Crystal, Space group, Functional, Result
Cd4SiS6, Cc, DFT-r2SCAN, second-order elastic constant C44 19.7 GPa; second-order elastic constant C55 18.3 GPa; second-order elastic constant C66 19.1 GPa; second-order elastic constant C15 -0.2 GPa; second-order elastic constant C25 0.7 GPa; second-order elastic constant C35 3.5 GPa
Ti2HfScSb2, "I4mm, #107", DFT-r2SCAN, second-order elastic constant C11 144 GPa; second-order elastic constant C12 87.1 GPa; second-order elastic constant C13 80.4 GPa; second-order elastic constant C33 199 GPa; second-order elastic constant C44 49.1 GPa; second-order elastic constant C66 111 GPa
PbRb2Br4, "Pbam, #55", r2SCAN+rVV10, second-order elastic constant C44 6.4 GPa; second-order elastic constant C55 11.9 GPa; second-order elastic constant C66 8.0 GPa
AuSbO4, "C2/c, #15", DFT-r2SCAN, second-order elastic constant C11 87.5 GPa; second-order elastic constant C12 42.8 GPa; second-order elastic constant C13 20.5 GPa; second-order elastic constant C22 41.8 GPa; second-order elastic constant C23 16.5 GPa; second-order elastic constant C33 115 GPa
La4AsP2Te, "P2/m, #10", r2SCAN+rVV10, second-order elastic constant C11 125 GPa; second-order elastic constant C12 38.5 GPa; second-order elastic constant C13 53.3 GPa; second-order elastic constant C22 127 GPa; second-order elastic constant C23 53.4 GPa; second-order elastic constant C33 112 GPa
HgH4TeO6, "Pna21, #33", r2SCAN+rVV10, second-order elastic constant C11 79.3 GPa; second-order elastic constant C12 32.4 GPa; second-order elastic constant C13 26.0 GPa; second-order elastic constant C22 125 GPa; second-order elastic constant C23 43.0 GPa; second-order elastic constant C33 64.4 GPa
AgTe2O6, "P-31m, #162", DFT-r2SCAN, second-order elastic constant C11 200 GPa; second-order elastic constant C12 134 GPa; second-order elastic constant C13 38.7 GPa; second-order elastic constant C33 59.5 GPa; second-order elastic constant C44 7.8 GPa; second-order elastic constant C15 -1.9 GPa
Sr3Ir, Cmcm, r2SCAN+rVV10, second-order elastic constant C11 57.7 GPa; second-order elastic constant C12 18.7 GPa; second-order elastic constant C13 19.1 GPa; second-order elastic constant C22 27.4 GPa; second-order elastic constant C23 11.7 GPa; second-order elastic constant C33 43.3 GPa
AuPtRhSc, "Pmmm, #47", DFT-r2SCAN, second-order elastic constant C44 104 GPa; second-order elastic constant C55 107 GPa; second-order elastic constant C66 91.5 GPa
LaBa3S4, "P2/c, #13", r2SCAN+rVV10, second-order elastic constant C46 16.1 GPa
Ni2Co13, "P-1, #2", DFT-r2SCAN, second-order elastic constant C44 56.0 GPa; second-order elastic constant C55 135 GPa; second-order elastic constant C66 105 GPa; second-order elastic constant C14 -0.5 GPa; second-order elastic constant C15 -0.4 GPa; second-order elastic constant C16 69.5 GPa
EuMn2As2, P-3m1, DFT-r2SCAN, second-order elastic constant C11 112 GPa; second-order elastic constant C12 34.2 GPa; second-order elastic constant C13 28.2 GPa; second-order elastic constant C33 105 GPa; second-order elastic constant C44 45.6 GPa; second-order elastic constant C14 9.8 GPa
NiCoLa4, "P21/m, #11", DFT-r2SCAN, second-order elastic constant C46 3.3 GPa
CH4N6, "P21/c, #14", r2SCAN+rVV10, second-order elastic constant C11 27.1 GPa; second-order elastic constant C12 0.7 GPa; second-order elastic constant C13 10.4 GPa; second-order elastic constant C22 56.9 GPa; second-order elastic constant C23 14.4 GPa; second-order elastic constant C33 66.4 GPa
Sn3Zn2O8, "C2/m, #12", DFT-r2SCAN, second-order elastic constant C46 -32.6 GPa
RhFe5, "C2/m, #12", DFT-r2SCAN, second-order elastic constant C46 8.4 GPa
ordered YTe0.5Se0.5, "R3m, #160", r2SCAN+rVV10, second-order elastic constant C11 121 GPa; second-order elastic constant C12 41.5 GPa; second-order elastic constant C13 58.8 GPa; second-order elastic constant C33 130 GPa; second-order elastic constant C44 61.2 GPa; second-order elastic constant C14 -12.2 GPa
BaSrCuGe2Si, Fmmm, DFT-r2SCAN, second-order elastic constant C44 32.6 GPa; second-order elastic constant C55 56.4 GPa; second-order elastic constant C66 38.4 GPa
Cu3Mn2F12·12H2O, "P-1, #2", r2SCAN+U, second-order elastic constant C44 15.8 GPa; second-order elastic constant C55 14.4 GPa; second-order elastic constant C66 17.6 GPa; second-order elastic constant C14 -1.3 GPa; second-order elastic constant C15 -3.6 GPa; second-order elastic constant C16 -4.7 GPa
Ga5Pd2Y4, "P2/m, #10", DFT-r2SCAN, second-order elastic constant C44 49.5 GPa; second-order elastic constant C55 34.2 GPa; second-order elastic constant C66 38.7 GPa; second-order elastic constant C15 0.0 GPa; second-order elastic constant C25 -1.9 GPa; second-order elastic constant C35 2.7 GPa
AlPd2La2, "C2/c, #15", DFT-r2SCAN, second-order elastic constant C46 0.4 GPa
GaNi9La2, "Cmmm, #65", DFT-r2SCAN, second-order elastic constant C11 210 GPa; second-order elastic constant C12 107 GPa; second-order elastic constant C13 99.5 GPa; second-order elastic constant C22 214 GPa; second-order elastic constant C23 95.5 GPa; second-order elastic constant C33 259 GPa
W2AgBaO8, "P-1, #2", DFT-r2SCAN, second-order elastic constant C11 143 GPa; second-order elastic constant C12 69.5 GPa; second-order elastic constant C13 39.8 GPa; second-order elastic constant C22 160 GPa; second-order elastic constant C23 50.9 GPa; second-order elastic constant C33 62.6 GPa
BiZnTi, "I4/mmm, #139", DFT-r2SCAN, second-order elastic constant C11 114 GPa; second-order elastic constant C12 53.0 GPa; second-order elastic constant C13 46.0 GPa; second-order elastic constant C33 123 GPa; second-order elastic constant C44 45.5 GPa; second-order elastic constant C66 53.8 GPa